Simulation summary

GGA-PBEsol gives IrCuAl2 (P4/mmm) (-3% biaxial strain in the (100) plane) a density of electronic states g(E) within roughly 0.2 eV on either side of the Fermi level of 0.339 states/eV per atom. GGA-PBE predicts that antiperovskite Sc3AlC (Pm-3m) (remark: doubtful) has a density of electronic states g(E) within roughly 0.2 eV on either side of the Fermi level of 0.201 states/eV per atom. PBE+SOC predicts that hexagonal titanium(IV) carbide (#194) has a density of electronic states g(E) within roughly 0.2 eV on either side of the Fermi level of 0.119 states/eV per atom. LDA predicts that tetragonal La₂Pt₃Pd₃ (#115) ((100) plane strained biaxially by +1%) (remark: doubtful) has a density of electronic states g(E) within roughly 0.2 eV on either side of the Fermi level of 0.481 states/eV per atom. PBE+SOC gives hexagonal YRu₃SnSi (#187) a density of electronic states g(E) within roughly 0.2 eV on either side of the Fermi level of 0.938 states/eV per atom and a highest spin magnetic moment among all atomic sites of 0.152 μB. r2SCAN+rVV10 predicts that rhombohedral tantalum(IV) telluride (#166) has a density of electronic states g(E) within roughly 0.2 eV on either side of the Fermi level of 0.612 states/eV per atom and a Fermi velocity averaged over the Fermi surface of 4.899 10⁵ m/s. GGA-PBEsol gives hexagonal HgBaBi (#187) a density of electronic states g(E) within roughly 0.2 eV on either side of the Fermi level of 0.893 states/eV per atom and a Fermi velocity averaged over the Fermi surface of 3.657 10⁵ m/s. GGA-PBEsol gives rhombohedral CoCu₃ (#166) ((112̄0) plane strained biaxially by -3%) a density of electronic states g(E) within roughly 0.2 eV on either side of the Fermi level of 0.666 states/eV per atom, a Fermi velocity averaged over the Fermi surface of 4.177 10⁵ m/s, a spin polarisation near the Fermi level of -49.23 %, a highest spin magnetic moment among all atomic sites of 1.477 μB, an energy difference ΔE with respect to the unstrained lattice of 19.85 meV per atom and a ⟨σ∥⟩ (tension positive) of -9.844 GPa. GGA-PBE gives monoclinic GaAl₃ (#12) (under biaxial strain of +3% in the (001) plane, other dimensions fixed) a density of electronic states g(E) within roughly 0.2 eV on either side of the Fermi level of 0.415 states/eV per atom, an energy difference ΔE with respect to the unstrained lattice of 13.29 meV per atom and a ⟨σ∥⟩ (tension positive) of 3.907 GPa. r²SCAN gives rhombohedral RuNi (#166) ((0001) plane strained biaxially by +1%) a density of electronic states g(E) within roughly 0.2 eV on either side of the Fermi level of 1.213 states/eV per atom, a Fermi velocity averaged over the Fermi surface of 4.027 10⁵ m/s, an energy difference ΔE with respect to the unstrained lattice of 4.216 meV per atom and a ⟨σ∥⟩ (tension positive) of 5.717 GPa. GGA-PBE gives Pb2NbZrO6 (P4/mmm) (-1% biaxial strain in the (001) plane) a density of electronic states g(E) within roughly 0.2 eV on either side of the Fermi level of 0.367 states/eV per atom, an energy difference ΔE with respect to the unstrained lattice of 2.748 meV per atom and a ⟨σ∥⟩ (tension positive) of -3.403 GPa. LDA predicts that α-Zr (P63/mmc) has a density of electronic states g(E) within roughly 0.2 eV on either side of the Fermi level of 1.066 states/eV per atom and a Fermi velocity averaged over the Fermi surface of 3.204 10⁵ m/s.